Q: What does r2SCAN meta-GGA give for the Ba-Rh-Ga compound BaRhGa3 (Imma)?
A: The ħω_p (intraband, unscreened) is 2.09 eV, the lowest bare plasma energy over all polarisations is 1.96 eV, the lowest plasmon energy is 12.12 eV, the opaque-surface solar absorptance α_sol is 46 %, the visible light transmission (VLT) through a 10 nm film is 19 % and the width of the hyperbolic frequency range is 0.00 eV.

Q: What does r2SCAN meta-GGA give for the Ru-Ga-Al compound Ru5GaAl4 (P4/mmm)?
A: The ħω_p (intraband, unscreened) is 7.48 eV, the −Re(ε)/Im(ε) at a wavelength of 633 nm is 1.3, the opaque-surface solar absorptance α_sol is 31 %, the visible light transmission (VLT) through a 10 nm film is 64 % and the mean imaginary dielectric constant ε₂ due to interband transitions at wavelengths of 800 to 2500 nm is 4.3.

Task: estimate the r2SCAN meta-GGA result for Pd8AlTe2 (C2/m).
Answer: ħω_p (intraband, unscreened) 3.64 eV, lowest bare plasma energy over all polarisations 3.14 eV, −Re(ε)/Im(ε) at a wavelength of 633 nm 0.18, opaque-surface solar absorptance α_sol 41 %, visible light transmission (VLT) through a 10 nm film 28 % and width of the hyperbolic frequency range 0.00 eV

Task: estimate the r2SCAN meta-GGA result for SrMgPd2Si2 (strontium magnesium palladium silicide) (P-3m1).
Answer: ħω_p (intraband, unscreened) 5.39 eV, lowest bare plasma energy over all polarisations 1.78 eV, lowest plasmon energy 14.25 eV, −Re(ε)/Im(ε) at a wavelength of 633 nm 0.50, opaque-surface solar absorptance α_sol 38 % and visible light transmission (VLT) through a 10 nm film 50 %